Computed values

- amorphous HfO₂ with 6.7 OH/nm², reaction O-H* + MoO2Cl2 → O-MoO2Cl* + HCl at a full inhibitor layer of 3-hexyne (bound by hexyne + H* → C6H11*; 2.5 per nm²), less one molecule per cell,, A = 1.19 nm² per cell: optB88-vdW//r2SCAN+rVV10 (remark: not checked against measurements; from a constrained structure, not a true saddle; one patch of a glass that a learned potential made) E_TS relative to the separated reactants -1.02 eV, ΔE_TS = E_TS(with inhibitor) − E_TS(without inhibitor), best site on each surface -0.06 eV
- bare TiN(100) slab, MoCl5 adsorbed on a full inhibitor layer of diethyl disulfide (bound by Et2S2 → 2 C2H5S*; 2.8 per nm²), A = 1.78 nm² per cell: transition-state theory on r2SCAN+rVV10 (remark: not checked against measurements; its electronic state is in doubt; the adsorbed precursor is ionized, so this holds only at about one per cell; with estimated vibrations) Arrhenius E_a for molecular desorption at 400 °C 1.43 eV, log10 of the pre-exponential for desorption of the adsorbed molecule without reaction, in s⁻¹, at 400 °C 16.8, decadic logarithm of the molecular desorption rate constant in s⁻¹ at 250 °C 3.0, decadic logarithm of the molecular desorption rate constant in s⁻¹ at 400 °C 6.1, decadic logarithm of the molecular desorption rate constant in s⁻¹ at 550 °C 8.1